[r2SCAN+rVV10] (101) surface of α-cristobalite SiO2 with 4.9 Q³ silanols/nm², band of the O-C stretch of CH3 bonded to O (one mode per cell) at the reacting site after the step O-H* + Hf(MeCp)2Me(OMe) → O-Hf(MeCp)Me(OMe)* + MeCpH, 1.6 nm² cell (remark: the product may have lower forms): mean length of the stretching bonds = 1.412 Å, Cartesian force constant between the bond's two atoms (along the bond) = 21.2 eV/Å², share of the named motion in the band = 70 %